DFT results

According to r2SCAN, Ti3HfN4 (Cmmm) (+2% isotropic strain within the (100) plane) has a longest Ti bond length in the first coordination shell of 2.203 Å and a lattice strain perpendicular to the (100) planes of -1.157 %.

According to RPBE+SOC, Al10MoW (P312) has a ΔE_f of -0.19 eV atom⁻¹.

According to WC, SiC3 (R3m) (+1.5% isotropic strain within the (0001) plane) has a computed E_gap of 1.58 eV.

According to PET-MAD-S 1.6 (machine-learned potential), WMoCaSrO8 (I-4) (+3% isotropic strain within the (001) plane) has a volume of 14.3 A^3/atom.

At the revPBE level, RuScAl2O6 (R3) shows a density of states within about 0.2 eV of the Fermi energy of 0.551 states/eV per atom, a spin polarization near the Fermi level of -99.81 % and a highest spin moment of any atom of 0.813 μ_B.

According to PBE, a 2D form of MoWTe4 (in-plane strain: +0.8%, biaxial) has a computed direct band gap of 1.001 eV.

According to r2SCAN, InCu (R-3m) has a lattice constant a of 3.133 Å, a c-axis lattice parameter of 12.56 Å, a crystal density of 8.320 g/cc and an average nearest-neighbor distance of 2.767 Å.

At the PBE level, Hg4SSe2Te (P3m1) shows a lowest optical phonon frequency at Γ (imaginary shown as negative) of 18.29 cm⁻¹.

At the PBEsol level, Zn4S3Te (Cm) shows a crystal density of 4.744 g/cc, an average nearest-neighbor distance of 2.361 Å, a lattice constant a of 14.51 Å, a lattice parameter b of 3.917 Å, a c-axis lattice parameter of 6.754 Å and a β angle of the conventional unit cell of 117.7 °.

At the PBEsol level, sodium tetrahydroborate (NaBH4) (P42/nmc) (initial space group P-421c) shows a computed direct band gap of 6.050 eV.

At the LDA level, CuMgPBr (P4/mmm) (in the MgCuAsBr lattice) shows a density of states within about 0.2 eV of the Fermi energy of 0.601 states/eV per atom and a Fermi-surface average of v_F of 4.287 10⁵ m/s.

At the LDA level, rhombohedral silver bismuth selenide (R-3m) (remark: without LO-TO splitting) shows a highest-frequency Γ mode without LO–TO splitting of 160 cm⁻¹.

According to PBEsol, rutile TiO2 (P42/mnm) (+0.75% uniaxial strain along [001]) has an average transverse strain of -0.258 %.

At the PET-OMat-S (machine-learned potential) level, PtFe5Mn2B4 (Pm) shows a shear modulus (VRH average) of 102.9 GPa, an aggregate Young's modulus Y (VRH) of 258.4 GPa, a ν_H of 0.256, a longitudinal sound velocity v_l (polycrystalline) of 5.883 km/s, a speed of sound (shear waves, polycrystal) of 3.370 km/s and a Debye temperature (elastic) of 524.7 K.

At the PBE level, Fe2RuBiO6 (R3) shows a volume of 11.9 A^3/atom.

According to PBE, Nb2CSi (R-3m) has a density of states within about 0.2 eV of the Fermi energy of 0.673 states/eV per atom and a Fermi-surface average of v_F of 4.846 10⁵ m/s.

According to PBEsol, tungsten carbide (WC) (P63mc) (in the WN lattice) (remark: doubtful) has a density of states within about 0.2 eV of the Fermi energy of 0.229 states/eV per atom.

According to PBEsol, InAuTeSe (R3m) has a ΔE_f of -0.18 eV atom⁻¹.

At the LDA level, BiSbTe3 (R3m) (remark: doubtful: it includes the strain energy of another functional's geometry) shows a ΔE_f of -0.17 eV atom⁻¹.

According to EAM (force field), Cu3Ni2 (C2/m) (+0.75% isotropic strain within the (100) plane) has a volume of 11.7 A^3/atom.

According to PBEsol, MoNbN2 (P-3m1) (uniaxial strain ε = -3% along [0001]) has a volume of 10.0 A^3/atom.

According to r2SCAN, NbInBa4O8 (C2/m) (+2% isotropic strain within the (100) plane) has a volume of 17.0 A^3/atom.

At the LDA level, Cd2Ru2LaB (P4/mmm) shows a volume of 17.6 A^3/atom.

At the HSE06@PBE level, AlGaAs2 (P3m1) shows a computed direct band gap of 1.464 eV.

According to PBE, Zn2HgCd3S6 (P3m1) (in the Cd3HgZn2Se6 lattice) has a computed E_gap of 0.43 eV.

At the LDA level, KCsF2 (R-3m) (in the CsAgF2 lattice) shows a computed E_gap of 5.67 eV.

According to LDA (VWN), FeCdO2 (P4/mmm) has a magnetic moment of 0.79 μB/atom.

According to PBE, Zn2HgCdS4 (P3m1) has a volume of 23.3 A^3/atom.

At the PBE+D3(BJ) level, Ga4TeSe2S (P3m1) (in the Al4TeSe2S lattice) shows an average nearest-neighbor distance of 2.467 Å and a mean bond length between the Ga site and its 4 nearest neighbours of 2.484 Å.

According to PBE, tungsten mononitride (WN) (P63mc) (under 8 GPa pressure) has a density of states within about 0.2 eV of the Fermi energy of 0.668 states/eV per atom, a Fermi-surface average of v_F of 4.062 10⁵ m/s and a ΔH relative to the WC structure type of 89.47 meV atom⁻¹.

According to LAK, Li2RhScO4 (P-3m1) has a volume of 12.4 A^3/atom.

At the MACE-MPA-0 (machine-learned potential) level, NbTaNa2O6 (Amm2) (uniaxial strain ε = +1.6% along [010]) shows a volume of 13.0 A^3/atom.